* MnFeNi6 (space group P4/mmm), under biaxial strain of -3% in the (001) plane: DFT-PBE density of states within about 0.2 eV of the Fermi energy 0.743 states/eV per atom, near-EF spin polarization -33.48 %, largest on-site spin moment 3.079 Bohr magnetons
* AuNi2Sn (space group Fm-3m): DFT-PBE density of states within about 0.2 eV of the Fermi energy 0.553 states/eV per atom, average Fermi velocity 6.410 10⁵ m/s
* LaIr3Ge2 (space group P6/mmm), uniaxially strained by +3% along [1-100]: DFT-PBEsol density of states within about 0.2 eV of the Fermi energy 0.314 states/eV per atom, E(ε) − E(0) 12.68 meV atom⁻¹, uniaxial tensile stress (negative in compression) 7.570 GPa
* Ce2LaO3 (space group P-3m1): DFT-PBEsol (remark: doubtful) density of states within about 0.2 eV of the Fermi energy 0.961 states/eV per atom
* In2GaP2Sb (space group I4mm): PW91 (remark: doubtful) density of states within about 0.2 eV of the Fermi energy 0.546 states/eV per atom
* TiMoAlC (space group P-6m2): DFT-PBE density of states within about 0.2 eV of the Fermi energy 0.514 states/eV per atom
* Cr2SbTe (space group P-6m2), under biaxial strain of +1.2% in the (0001) plane: DFT-r2SCAN density of states within about 0.2 eV of the Fermi energy 0.295 states/eV per atom, average Fermi velocity 4.644 10⁵ m/s, near-EF spin polarization 92.58 %, largest on-site spin moment 3.682 Bohr magnetons, E(ε) − E(0) 2.426 meV atom⁻¹, average of the two in-plane principal stresses (tension taken as positive) 1.460 GPa
* ErNbInC (space group P6_3mc): DFT-PBE density of states within about 0.2 eV of the Fermi energy 0.937 states/eV per atom, near-EF spin polarization -47.18 %, largest on-site spin moment 2.671 Bohr magnetons
* CrMoO6 (space group P4/mmm): DFT-PBE density of states within about 0.2 eV of the Fermi energy 0.429 states/eV per atom, near-EF spin polarization -37.95 %
* B2 ruthenium monoaluminide (space group Pm-3m), uniaxially strained by +2.4% along [110]: DFT-r2SCAN density of states within about 0.2 eV of the Fermi energy 0.751 states/eV per atom, average Fermi velocity 5.768 10⁵ m/s, E(ε) − E(0) 7.116 meV atom⁻¹, uniaxial tensile stress (negative in compression) 7.144 GPa
* CuSnO2 (space group P4mm), -1% uniaxial strain along [100]: PBE+D3(BJ) density of states within about 0.2 eV of the Fermi energy 0.426 states/eV per atom, average Fermi velocity 3.438 10⁵ m/s, E(ε) − E(0) 0.574 meV atom⁻¹, uniaxial tensile stress (negative in compression) -1.288 GPa
* TiIr4Al (space group F-43m): DFT-PBEsol density of states within about 0.2 eV of the Fermi energy 0.821 states/eV per atom
* Fe2PtNiB2 (space group Fmm2): r2SCAN+rVV10 density of states within about 0.2 eV of the Fermi energy 0.487 states/eV per atom, near-EF spin polarization -47.76 %, largest on-site spin moment 2.616 Bohr magnetons
* Ga3AlAsSb3 (space group P3m1), under biaxial strain of -1% in the (10-10) plane: DFT-PBEsol density of states within about 0.2 eV of the Fermi energy 0.035 states/eV per atom
* Ta3Ag3Sn2 (space group P4mm), at the lattice parameters of Zr3Ag3Sn2: DFT-PBE density of states within about 0.2 eV of the Fermi energy 0.899 states/eV per atom
* HgAl5 (space group P-6m2), at the lattice parameters of HgGa5: r2SCAN+D4 density of states within about 0.2 eV of the Fermi energy 0.443 states/eV per atom
* La2PdCoSi4 (space group Amm2): r2SCAN+rVV10 density of states within about 0.2 eV of the Fermi energy 0.325 states/eV per atom
* FeCrO4 (ferrous chromate), atomically thin sheet, in-plane uniaxial ε = -1.5%, ⊥ shortest lattice translation: DFT-PBEsol density of states within about 0.2 eV of the Fermi energy 1.104 states/eV per atom, near-EF spin polarization -23.11 %, largest on-site spin moment 1.932 Bohr magnetons, E(ε) − E(0) 1.779 meV atom⁻¹, σ2D (uniaxial, tensile positive) -1.442 N/m
* Hf2TaC3 (space group P-3m1): PW91 density of states within about 0.2 eV of the Fermi energy 0.232 states/eV per atom
* SnPtTe4 (space group P2/m), under biaxial strain of -3% in the (010) plane: rev-vdW-DF2 (remark: doubtful) density of states within about 0.2 eV of the Fermi energy 0.411 states/eV per atom, E(ε) − E(0) 17.00 meV atom⁻¹
* VSi (space group Pnma): DFT-PBEsol density of states within about 0.2 eV of the Fermi energy 0.891 states/eV per atom
* ZrSnSe4, atomically thin sheet: DFT-PBE density of states within about 0.2 eV of the Fermi energy 0.195 states/eV per atom
* BiNbN2Cl2 (space group Cmmm): RPBE (remark: doubtful: the k-mesh, or the interpolation on it, may be too coarse) density of states within about 0.2 eV of the Fermi energy 0.213 states/eV per atom
* fluorite-type PtIn2: WC density of states within about 0.2 eV of the Fermi energy 0.388 states/eV per atom, average Fermi velocity 11.17 10⁵ m/s
* alpha-Ta2C (space group P-3m1), -2% biaxial strain in the (0001) plane: DFT-PBE density of states within about 0.2 eV of the Fermi energy 0.225 states/eV per atom, E(ε) − E(0) 20.00 meV atom⁻¹, average of the two in-plane principal stresses (tension taken as positive) -11.88 GPa
* Bi2RuFeO6 (space group R3), uniaxially strained by -0.8% along [0001]: DFT-r2SCAN density of states within about 0.2 eV of the Fermi energy 0.357 states/eV per atom, near-EF spin polarization -99.98 %, largest on-site spin moment 3.935 Bohr magnetons, E(ε) − E(0) 0.288 meV atom⁻¹, uniaxial tensile stress (negative in compression) -0.653 GPa
* HfTi3N4 (space group Cmmm), +2% biaxial strain in the (001) plane: LDA (VWN) density of states within about 0.2 eV of the Fermi energy 0.443 states/eV per atom
* Hf3Mo3Sn2 (space group R32), +2.4% biaxial strain in the (11-20) plane: DFT-r2SCAN density of states within about 0.2 eV of the Fermi energy 0.912 states/eV per atom, E(ε) − E(0) 12.80 meV atom⁻¹, average of the two in-plane principal stresses (tension taken as positive) 4.393 GPa
* rutile tungsten(IV) oxide, under biaxial strain of -1% in the (110) plane: DFT-PBEsol density of states within about 0.2 eV of the Fermi energy 0.228 states/eV per atom, average of the two in-plane principal stresses (tension taken as positive) -8.483 GPa
* FeCoNi2 (space group Cm): DFT (LDA) (remark: doubtful) density of states within about 0.2 eV of the Fermi energy 1.041 states/eV per atom, near-EF spin polarization -48.73 %
* B2 cobalt monoaluminide (space group Pm-3m), P = 5 GPa: revPBE density of states within about 0.2 eV of the Fermi energy 0.436 states/eV per atom, average Fermi velocity 3.105 10⁵ m/s
* Ru (elemental ruthenium) (space group Fm-3m): RPBE density of states within about 0.2 eV of the Fermi energy 1.116 states/eV per atom, average Fermi velocity 6.662 10⁵ m/s